Computed values

1. α-cristobalite SiO2(101) surface with 4.9 single silanol groups per nm², band of the rock of CH3 bonded to C (the highest in wavenumber of 5 such; 3 modes per cell) at the reacting site after the step O-H* + Hf(OiPr)4 → O-Hf(OiPr)3* + iPrOH, 1.6 nm² cell: rev-vdW-DF2 (remark: not checked against measurements; the product may have lower forms) infrared band strength per cell for out-of-plane polarisation 11 km/mol
2. amorphous In-Ga oxide (In:Ga = 1:5), O atom (neighbours Ga at 1.85 Å (which has 4 O), Ga at 1.95 Å (5 O), In at 2.13 Å (3 O); 2.87 Å from the defect) at an O vacancy (charge +1; the missing O was bonded to 1 In and 2 Ga; nearest metals In at 2.1 Å, Ga at 2.2 Å, Ga at 2.4 Å, Ga at 2.8 Å and Ga at 2.8 Å): DFT (r2SCAN) (remark: not checked against measurements; a learned potential made the glass; this form is never the stable one in HSE06) ¹⁷O a_iso -116 MHz, ¹⁷O hyperfine coupling A_xx (smallest-magnitude principal value) -102 MHz, ¹⁷O hyperfine principal value (intermediate in magnitude) -103 MHz, ¹⁷O hyperfine tensor eigenvalue of greatest magnitude -142 MHz
3. Ge(110) with every top Ge atom bearing a single F, etch step (*Ge)GeF3 + Cl2(g) → *GeCl + GeClF3(g) (Cl2 breaking the last Ge-Ge back bond; once the site has reacted with 2 F2), 1.36 nm² cell: HSE06-D3(BJ)//r2SCAN+rVV10 (remark: not checked against measurements) reaction energy ΔE = E(separated products) − E(separated reactants) -2.80 eV
4. intergranular diffusion of O along the Σ5 (310)[001] symmetrical tilt boundary in fcc Ir: DFT (r2SCAN) (remark: this method missed its lab check) ΔE for moving the solute from its most stable bulk Ir site to the segregation site (negative = downhill) -1.50 eV
5. monoclinic ZrO2 (No. 14), Y substituting for Zr paired with Y substituting for Zr (Y_{Zr}–Y_{Zr}), charge 0, atom: O with 1 O at 1.49 Å, 1 Zr at 2.21 Å and 1 Y at 2.23 Å, 2.2 Å from the defect: HSE06 ΔSCF on r2SCAN geometries (remark: such values missed their lab check) O 1s XPS chemical shift vs. the equivalent site in the defect-free crystal 2.66 eV, ΔE_B(O 1s) relative to the perfect-crystal O site average 2.41 eV
6. substitutional Au on the Ti site in amorphous TiB2, mean over sites: PBEsol on r2SCAN geometries (remark: not checked against measurements; a learned potential made the glass; other atoms move most in some hops; some hops don't start from their lowest state; some hops end in hardly any well; sites were chosen for an easy hop of the host's atom) vacancy exchange barrier with a neighboring Ti vacancy 0.80 eV
7. CH3 on chd-precovered Ru(0001) (1.9 chd/nm²), 1.59 nm² cell, chd: 1,3-cyclohexadiene: RPBE//rev-vdW-DF2 (remark: the same calculation in rev-vdW-DF2 missed its lab check on clean surfaces; the clean surface's cell may differ in width) adsorption energy difference from the bare surface (positive if weaker) 0.22 eV
8. clean alpha-Al2O3 (1-102), ordered monolayer of the carboxylic acid C19H38O2 (R-COOH → RCOO* + H*, R = octadecyl, H* on a surface anion), 2.74 molecules per nm², 2 per cell: rev-vdW-DF2 (remark: this kind of calculation missed its lab check) molecular layer thickness, taken as the vertical distance from the uncoated surface's top atom to the layer's top atom, H not counted 13.3 Å
9. reaction SiH2Cl2* → SiH2Cl* + Cl* on Si-terminated TaSi2(10-12) precovered with 3.9 N(CH3)2 per nm², 1.53 nm² cell: harmonic transition-state theory on RPBE//rev-vdW-DF2 (remark: the layer rearranges into a higher form than its reference, and a lower one may exist; further bonds break past the saddle) log10 k_b (s⁻¹ per site, unit coverages) at 300 °C 3.4, log10(reaction probability per collision from the gas) at 300 °C, site blocking by the layer ignored -21.3
10. subsurface interstitial N under the Si-terminated hexagonal MoSi2(10-11) surface, the most weakly bound atom of an adsorbed layer of 9.8 N atoms/nm² (7 per cell), with the others left on the surface, most stable site 2.15 to 4.3 Å deep: rev-vdW-DF2 (remark: this method missed its lab check on pure metals; the layer reconstructs the surface, and other reconstructions may be lower; a whole plane shifted sideways, so it may depend on the slab's size) energy relative to adsorbed N 2.27 eV
11. BAs (F-43m) with O on 3.12% of the As sites (1.1×10²¹ cm⁻³), periodic array of neutral dopants, at the undoped r2SCAN lattice, site symmetry mm2: DFT (r2SCAN) (remark: not checked against measurements; another form is close in energy, and other methods may prefer it) average linear lattice expansion if the cell were free to relax -0.089 %, doping-induced linear strain coefficient β (ε = βN) -0.78 Å^3, computed ΔE_g from dopant-induced strain only -0.003 eV
12. N diffusion along the Σ11 (113)[1-10] symmetric tilt grain boundary in fcc Cu: DFT-PBEsol (remark: the same calculation in r2SCAN missed its lab check) ΔE for moving the solute from its most stable bulk Cu site to the segregation site (negative = downhill) -0.62 eV
13. amorphous InGaZnO4 surface model (OH coverage = 6.9 nm⁻²), band of the O-H stretch of weakly hydrogen-bonded OH bonded to Ga and W (one mode per cell) at the reacting site before the step O-H* + O-WF5* → (O)2WF4* + HF (earlier: WF6 binds at O-H and loses F as HF), 1.2 nm² cell: rev-vdW-DF2 (remark: not checked against measurements; one small patch, and a learned potential made the glass) infrared band strength per cell for out-of-plane polarisation 53 km/mol
14. GaN(0001), with three Cl for every four top Ga atoms, one impact of a neutral 25 eV Ar atom, incident along the normal, aimed at a point 0.1 Å from the middle of the widest gap between the top atoms, on a line that passes 0.89 Å from Ga 0.1 Å below the top and 0.96 Å from N 0.7 Å below the top, slab at 0 K, depths below the host's highest atom, negative above it: r2SCAN molecular dynamics (remark: one trajectory, not a mean) lattice kinetic energy of the slab at time 40.8 fs 5.55 eV, lattice kinetic energy of the slab at time 42.7 fs 7.21 eV, lattice kinetic energy of the slab at time 77.6 fs 8.79 eV, lattice kinetic energy of the slab at time 116.9 fs 6.03 eV, lattice kinetic energy of the slab at time 155.8 fs 8.55 eV, lattice kinetic energy of the slab at time 195.1 fs 11.40 eV
15. amorphous In-Ga oxide (In:Ga = 1:2), O atom (bonded to 2 In and 2 Ga at 1.91 to 2.39 Å), defect-free, quenched sample 3: r2SCAN with semicore states (remark: such values missed their lab check; a learned potential made the glass) nuclear quadrupole coupling constant C_Q of ¹⁷O 2.81 MHz
16. Ge4Se3S (P-1), Cd on Ge's site, an ordered alloy, on the 2i site with 1 S + 2 Se neighbours at a mean 2.53 Å: r2SCAN+rVV10 (remark: this charge state isn't settled) Cd–S nearest-neighbour bond length for charge -2 2.73 Å, magnitude of the Cd displacement from its lattice site for defect charge -2 0.31 Å